amorphous InGaZnO4, In atom (neighbours O at 2.13, 2.24, 2.27, 2.28 and 2.43 Å; nearest metal Ga at 2.98 Å; 2.12 Å from the defect) with the most spin in its sphere at an O vacancy (charge +1; the missing O was bonded to 1 In, 1 Ga and 1 Zn; nearest metals Ga at 1.8 Å, In at 2.1 Å, Zn at 2.7 Å, Zn at 3.0 Å and Ga at 3.4 Å) by DFT-r2SCAN (remark: not checked against measurements; a learned potential made the glass; this method's Ga and In couplings were 30 to 70% too small in two measured radicals; the isotropic part lacks core polarization; this form is never the stable one in HSE06) => isotropic ¹¹⁵In hyperfine coupling 2506 MHz, principal ¹¹⁵In hyperfine value (smallest in size) 2438 MHz, principal ¹¹⁵In hyperfine value (middle in size) 2444 MHz, principal ¹¹⁵In hyperfine value (largest in size) 2634 MHz